Computed values

When the In–S complex ($\mathrm{In_{Ge}}$–$\mathrm{S_{Ge}}$) in diamond-cubic Ge (Fd-3m, no. 227) (at the measured lattice, charge 0, spin 1/2, about C3v symmetry, nucleus: Ge with 4 Ge at 2.45 Å, 6.1 Å from the atom with the most spin, mean of 6 alike) is calculated with HSE (remark: the cell is far too small for this state; sensitive to the k-mesh; the isotropic part lacks core polarization), the ⁷³Ge A-tensor principal component with the smallest absolute value is -16.9 MHz, the germanium-73 hyperfine tensor eigenvalue with the middle absolute value is -17.2 MHz and the largest-magnitude principal value of the ⁷³Ge hyperfine tensor is -18.4 MHz.
When F at the Σ7 (0001) twist grain boundary in hcp Ru (substituting for Ru, 0.75 solute atoms per nm²) is calculated with PBEsol + Landauer transport (remark: the same calculation in r2SCAN missed its lab check on pure metals' clean boundaries; may not be converged), the change in specific resistance relative to the clean grain boundary is -0.003 fΩ m², the resistance–area product (RA) is 0.622 fΩ m², the mean electron reflectance is 51.0 % and the ballistic Landauer conductance per unit area is 0.8208 ×10¹⁵ S/m².
When Re incorporated on the Mg sublattice in MgO (Fm-3m, no. 225) (charge -1) is calculated with r2SCAN + T-matrix (remark: not checked against measurements; the defect's scattering is probably a little low; a charged defect's resonance can depend on the cell's size), the lowest phonon resonance frequency (sharp or broad resonance) in the scattering phase shifts is 4.3 THz.
We ran HISS on the Ga–Zr complex ($\mathrm{Ga_{Si}}$–$\mathrm{Zr_{Si}}$) in alpha-quartz SiO$_{2}$ (P3$_{2}$21, no. 154) (net spin 1 μB at charge 0 and 0 μB at charge -1) (remark: the pair isn't bound at some charges; this method missed its lab check) and found that its ε(0/−) − E$_{v}$ is 2.32 eV and its E$_{c}$ − ε(0/−) is 6.65 eV.
When the reaction Si-N + CH3OH → Si-OCH3 + H-N of one molecule with one Si-N bond in amorphous Si2N2O (at one 1.75 Å bond picked as typical, with the attacked Si bonded to 1 O and 3 N, and the leaving N to 3 Si at angles of 87° and 134° to the bond) is calculated with PBE0-D3(BJ) on r2SCAN+rVV10 geometries (remark: barely checked against measurements; a learned potential made the glass; other bonds change too; probably about 0.2 eV too low, to judge by coupled cluster on molecules; the attacked bond doesn't fully break), the barrier height ΔE‡ relative to the infinitely separated molecule and glass is 2.82 eV.
We ran r2SCAN+rVV10 on a single P adatom on 1L-MoTe$_{2}$ (remark: this method missed its lab check on barriers) and found that its adatom migration barrier for hopping in the most favourable direction is 0.295 eV.
We ran GGA-PBEsol on Pd randomly substituted for Al in ScAl$_{3}$ (Pm-3m, no. 221) (2.9 per 100 lattice sites, or 4% of the Al sites) and found that its typical d$_{NN}$(Pd–Pd) is 5.19 Å, its typical distance d(Pd–Sc) to the closest Sc atom is 2.93 Å, its typical distance d(Pd–Al) to the closest Al atom is 2.76 Å, its typical d$_{NN}$(Sc–Sc) is 4.01 Å, its typical distance d(Sc–Al) to the closest Al atom is 2.86 Å and its typical d$_{NN}$(Al–Al) is 2.86 Å.
When the Si–vacancy complex ($\mathrm{Si_{Zn}}$–$\mathrm{V_{O}}$) in wurtzite ZnO (net spin 1 μB at charge +3 and 0 μB at charge +2) is calculated with DD-r2SCAN + one-dimensional multiphonon theory with HSE06 coupling (remark: one charge is never the lowest (negative U); the pair isn't bound at some charges; from an extrapolated curve; near or past the s-wave limit, so it only shows fast capture; such values missed their lab check badly, and real capture can be far faster), the direct MPE electron capture cross section at room temperature (initial charge +3) is 4.1e-13 cm².
We ran DD-r2SCAN on Fe incorporated on the La sublattice in hexagonal La$_{2}$O$_{3}$ (net spin 7 μB at charge +2 and 6 μB at charge +1) (remark: such values missed their lab check) and found that its vertical transition energy for radiative electron capture, initial charge state +2 is 3.55 eV and its vertical absorption energy for exciting an electron from the defect at charge +1 to the conduction band is 5.97 eV.
When an O dangling bond singly back-bonded to Si near the interface of SiO$_{2}$ on an Si(111) substrate (4.2 Å into the amorphous SiO2 from interface 1) is calculated with HSE (remark: one site in one model; one charge is only metastable; the defect moves or rebonds away from this site; a nearby site is lower; a lower state of another sort isn't counted; its rebonding leaves an atom further out short of a bond; this method missed its lab check; includes rebonding), the ΔQ = (Σ m$_{i}$ ΔR_i²)^½ between charge states 0 and -1 is 8.2 amu^½ Å.
We ran r²SCAN on an O atom (bonded to 3 In; 2.75 Å from the defect) at an O vacancy holding two H (charge +2; as one H on metal and a hydroxyl; the missing O was bonded to 4 In; nearest metals In at 2.1 Å, In at 2.1 Å, In at 2.4 Å, In at 2.6 Å and In at 3.5 Å) in glassy In$_{2}$O$_{3}$ (remark: such values missed their lab check; a learned potential made the glass) and found that its ¹⁷O QCC (C_Q) is 4.90 MHz and its quadrupolar asymmetry parameter η$_{Q}$ is 0.64.
When tetragonal (P42/nmc) HfO2 with Al on 3.12% of the cation sites, Y on 3.12% of the cation sites and compensating vacancies on 1.56% of the O sites (stress-free, one quasi-random Hf30AlYO63 cell) is calculated with r2SCAN+rVV10 (remark: not checked against measurements; the tetragonal cell is distorted, and is tetragonal only on average), the min(a$_{pc}$, b$_{pc}$, c$_{pc}$) is 5.064 Å, the intermediate axis length of the pseudocubic unit cell is 5.074 Å and the largest of the three pseudocubic cell lengths is 5.179 Å.